First-principles data

Hf2NiPdCu2Ga2 [P-4m2] by r²SCAN => Cu 3d orbital occupancy per atom 9.7, copper 3d band centre (filled states only, Fermi level at zero) -3.61 eV, Ga 4s orbital occupancy per atom 1.1, gallium 4s band centre (filled states only, Fermi level at zero) -7.37 eV, Ga 4p orbital occupancy per atom 2.7, gallium 4p band centre (filled states only, Fermi level at zero) -3.38 eV
Ti₅SnSi₂ [I4/mcm, #140] by r²SCAN => d(log moment)/d(log volume) 3.31, bulk modulus B 122 GPa
K3GdCl6 [R-3] by r²SCAN+rVV10 => effective valence band density of states (300 K) 1e+20 cm⁻³, energy offset ΔE to the next same-spin valence band 0.02 eV, separation of the valence-band edges of the two spin channels 0.13 eV
Cu₆MgOF₁₁ [P1, #1] by r²SCAN+U => calculated minimum vertical gap between the valence and conduction bands 0.60 eV
Sc₂ZrRh [Imm2, #44] by r²SCAN => ΔH_f -0.5 eV atom⁻¹
Zr₅CoRu₄ [P4/mmm, #123] by r²SCAN with spin–orbit coupling => orbital contribution to the Co magnetic moment with spins oriented along the c axis 0.053 Bohr magnetons, Co orbital moment for magnetization along the a axis 0.053 Bohr magnetons
C₁₄H₂₂O₈P₂S₂ [P1̄, #2] by r²SCAN+rVV10 => electron effective mass along the a axis 5.5 m_0, electron effective mass at 3° from the normal to the ab plane 23 m_0
Ba₂CaSi₄B₂O₁₄ [I4̄2m, #121] by r²SCAN => electron effective mass 0.56 m_0
Tm₅Ir₂ [C2/c, #15] by r²SCAN (remark: 4f levels left out) => bandgap calculated with spin–orbit coupling (SOC) 0.00 eV
La₆UO₁₂ [R3̄, #148] by r²SCAN => average Bader volume of La 19.1 Å³, average Bader volume of U 14.8 Å³, average Bader volume of O 15.6 Å³
CaLaGa₃ [Cmcm, #63] by r²SCAN => density of states at the Fermi energy 0.51 per eV per atom
LaRuGa [P4/nmm, #129] by r²SCAN (remark: metallic, and in good metals electrons carry most of the heat) => bulk modulus divided by modulus of rigidity 2.35, longitudinal sound velocity v_L 3.62 km/s, transverse sound velocity 1.89 km/s, mean sound velocity v_m 2.11 km/s, T_Debye 221 K, minimum lattice contribution to the thermal conductivity 0.51 W/(m·K)
MnPaAsO6 [P-31c] by r²SCAN+U shifted to the HSE06 gap => static index of refraction (electronic only) 2.04, electronic dielectric constant 4.16, 589 nm refractive index 2.09, birefringence in the long-wavelength limit 0.162, birefringence at a wavelength of 589 nm 0.174, ν_d 29
Ta₂NbW [P4/mmm, #123] by r²SCAN => mean atomic volume 17 A^3/atom
TlSrScCl₆ [P3̄1c, #163] by r²SCAN+rVV10 => minimum Sc–Cl interatomic distance 2.50 angstrom, minimum Sr–Cl interatomic distance 2.88 angstrom, minimum Tl–Cl interatomic distance 3.15 angstrom
Cu₂MgSnTe₄ [Pmn2₁, #31] by r²SCAN+rVV10 => ΔH_f -0.3 eV atom⁻¹